Simulation summary

Q: What does HSE06 + spin-orbit coupling give for p-type carriers in SiSeS (space group Ima2)?
A: The Seebeck coefficient at 900 K and a carrier concentration of 1e+18 cm⁻³ is 756 μV/K, the Seebeck coefficient at 900 K and a carrier concentration of 1e+19 cm⁻³ is 558 μV/K, the Seebeck coefficient at 900 K and a carrier concentration of 1e+20 cm⁻³ is 360 μV/K and the Seebeck coefficient at 900 K and a carrier concentration of 1e+21 cm⁻³ is 163 μV/K.

Q: What does r²SCAN+U give for tetragonal spinel copper manganite (remark: has imaginary modes; without LO-TO splitting)?
A: The highest phonon wavenumber at q = 0 (without LO–TO splitting) is 610 cm⁻¹.

Task: estimate the r²SCAN result for Ho$_{2}$SiO$_{4}$S (space group Pbcm) (calculated at 300 K).
Answer: κ$_{ph}$ ∥ a 2.9 W m-1 K-1, κ$_{L}$ along b 5.0 W m-1 K-1 and LTC along the c-axis 2.6 W m-1 K-1

Task: estimate the PBEsol + spin-orbit coupling result for intermetallic YPtIn (space group P$\bar{6}$2m).
Answer: ρ(300 K) 49.0 μΩ cm

Task: estimate the HSE06 + spin-orbit coupling result for electrons in Cs2Ni3Se4 (space group Fmmm).
Answer: Seebeck coefficient at 300 K and a carrier concentration of 1e+18 cm⁻³ -608 μV/K, Seebeck coefficient at 300 K and a carrier concentration of 1e+19 cm⁻³ -411 μV/K, Seebeck coefficient at 300 K and a carrier concentration of 1e+20 cm⁻³ -231 μV/K and Seebeck coefficient at 300 K and a carrier concentration of 1e+21 cm⁻³ -90 μV/K

Q: What does r²SCAN give for ordered Ge$_{0.4375}$Si$_{0.5625}$ (space group Pm)?
A: The maximum polar LO phonon wavenumber is 492 cm⁻¹.

Task: estimate the r²SCAN+U result for MnSO4 (space group Cmcm).
Answer: lattice vibrational free energy at 50 K 90 meV per atom, lattice vibrational free energy at 100 K 88 meV per atom, lattice vibrational free energy at 200 K 79 meV per atom, lattice vibrational free energy at 298 K 64 meV per atom, lattice vibrational free energy at 600 K -15 meV per atom and lattice vibrational free energy at 1000 K -172 meV per atom

Q: What does r²SCAN+U give for Ca$_{2}$TiNbO$_{6}$ (calcium titanium niobium oxide) (space group P2$_{1}$/m)?
A: The Nb a-axis RMS displacement at 298 K is 0.058 Å, the root-mean-square displacement of niobium atoms along b at 298 K is 0.059 Å, the rms vibrational amplitude of niobium in the c direction at 298 K is 0.055 Å, the O a-axis RMS displacement at 298 K is 0.079 Å, the root-mean-square displacement of oxygen atoms along b at 298 K is 0.082 Å and the rms vibrational amplitude of oxygen in the c direction at 298 K is 0.080 Å.

Task: estimate the r²SCAN result for MnZrSe$_{3}$ (manganese zirconium selenide) (space group C2/m) (calculated at 300 K).
Answer: κ$_{ph}$ ∥ a 1.3 W m-1 K-1, κ$_{L}$ along b 1.0 W m-1 K-1 and LTC along the c-axis 1.3 W m-1 K-1

Task: estimate the r²SCAN result for bertrandite (Be$_{4}$Si$_{2}$O$_{7}$(OH)$_{2}$).
Answer: maximum polar LO phonon wavenumber 3734 cm⁻¹

Task: estimate the HSE06 + spin-orbit coupling result for n-type conduction in CaCuScTe$_{2}$Se (space group Cmcm).
Answer: largest ratio of power factor to scattering time at 300 K 3.4 ×10¹⁰ W/(m K² s), largest ratio of power factor to scattering time at 600 K 11 ×10¹⁰ W/(m K² s) and largest ratio of power factor to scattering time at 900 K 20 ×10¹⁰ W/(m K² s)

Task: estimate the r²SCAN+U result for BiMg$_{2}$CrO$_{6}$ (bismuth magnesium chromium oxide) (space group Cmcm).
Answer: percent change in lattice parameter a per 1% change in volume 0.25, percentage b-axis strain at 1% volumetric strain 0.54 and percentage lattice strain Δc/c at 1% volume dilatation 0.21

Task: estimate the r²SCAN+rVV10 result for diantimony tritelluride (Sb$_{2}$Te$_{3}$) (space group P$\bar{3}$m1).
Answer: minimum Sb–Te interatomic distance 3.00 Å

Q: What does HSE06 + spin-orbit coupling give for Li3YBi2 (space group P-3m1)?
A: The undoped Seebeck coefficient α at 300 K (scattering rate ∝ DOS) is 43 μV/K, the undoped Seebeck coefficient α at 600 K (scattering rate ∝ DOS) is 70 μV/K and the undoped Seebeck coefficient α at 900 K (scattering rate ∝ DOS) is 68 μV/K.

Task: estimate the HSE06 + spin-orbit coupling result for p-type carriers in magnesium indium telluride (MgIn$_{2}$Te$_{4}$) (space group I$\bar{4}$).
Answer: Seebeck coefficient at 900 K and a carrier concentration of 1e+18 cm⁻³ 650 μV/K, Seebeck coefficient at 900 K and a carrier concentration of 1e+19 cm⁻³ 452 μV/K, Seebeck coefficient at 900 K and a carrier concentration of 1e+20 cm⁻³ 260 μV/K and Seebeck coefficient at 900 K and a carrier concentration of 1e+21 cm⁻³ 102 μV/K

Q: What does r²SCAN give for CuAl$_{2}$AsSe$_{2}$ (space group I$\bar{4}$m2)?
A: The rms vibrational amplitude of selenium in the c direction at 298 K is 0.091 Å and the root-mean-square displacement of selenium perpendicular to the c axis at 298 K is 0.094 Å.

Q: What does r²SCAN and r²SCAN+rVV10 give for BiAs$_{2}$S$_{4}$ (space group P1) (remark: signs depend on the cell's orientation)?
A: The electro-optic tensor element r$_{61}$ is -4.53 pm/V, the electro-optic tensor element r$_{32}$ is 3.97 pm/V, the electro-optic tensor element r$_{21}$ is -2.85 pm/V, the electro-optic tensor element r$_{13}$ is -2.59 pm/V, the electro-optic tensor element r$_{23}$ is 2.06 pm/V and the electro-optic tensor element r$_{53}$ is -1.67 pm/V.

Task: estimate the r²SCAN result for wolframite-type ScNbO4 (space group P2/c) (at 600 K).
Answer: κ$_{ph}$ ∥ a 4.6 W m-1 K-1, κ$_{L}$ along b 3.1 W m-1 K-1 and LTC along the c-axis 5.4 W m-1 K-1

Q: What does r²SCAN give for calcium iron arsenide (CaFe$_{2}$As$_{2}$) (space group I4/mmm)?
A: The minimum Fe–As interatomic distance is 2.42 Å and the minimum Ca–As interatomic distance is 3.20 Å.

Q: What does HSE06 + spin-orbit coupling give for n-type conduction in YAgCr$_{2}$O$_{8}$ (yttrium silver chromium oxide) (space group I$\bar{4}$)?
A: The Seebeck coefficient at 300 K and a carrier concentration of 1e+18 cm⁻³ is -594 μV/K, the Seebeck coefficient at 300 K and a carrier concentration of 1e+19 cm⁻³ is -396 μV/K, the Seebeck coefficient at 300 K and a carrier concentration of 1e+20 cm⁻³ is -202 μV/K and the Seebeck coefficient at 300 K and a carrier concentration of 1e+21 cm⁻³ is -52 μV/K.

Q: What does r²SCAN+rVV10 give for Ba$_{2}$ZnAsN (space group P2$_{1}$/m)?
A: The average on-site force constant of Ba is 75 N/m, the average on-site force constant of Zn is 130 N/m, the average on-site force constant of As is 87 N/m and the average on-site force constant of N is 113 N/m.

Task: estimate the r²SCAN+rVV10 result for BaAs (barium arsenide) (space group P$\bar{6}$2m).
Answer: average on-site force constant of Ba 68 N/m and average on-site force constant of As 80 N/m

Q: What does r²SCAN+rVV10 give for Rb$_{2}$SiS$_{3}$ (space group C2/m)?
A: The average on-site force constant of Rb is 30 N/m, the average on-site force constant of Si is 309 N/m and the average on-site force constant of S is 135 N/m.

Task: estimate the r²SCAN + spin-orbit coupling result for n-type conduction in C$_{12}$H$_{21}$N$_{2}$NaS (space group P$\bar{1}$) (remark: The electrons are so heavy that they may hop rather than move in bands, which the calculation assumes).
Answer: Seebeck coefficient at 300 K and a carrier concentration of 1e+18 cm⁻³ -698 μV/K, Seebeck coefficient at 300 K and a carrier concentration of 1e+19 cm⁻³ -500 μV/K, Seebeck coefficient at 300 K and a carrier concentration of 1e+20 cm⁻³ -300 μV/K and Seebeck coefficient at 300 K and a carrier concentration of 1e+21 cm⁻³ -84 μV/K